Simulation summary

Task: estimate the HSE06 result for ZnTi in #129.
Answer: calculated VBM–CBM gap 0.00 eV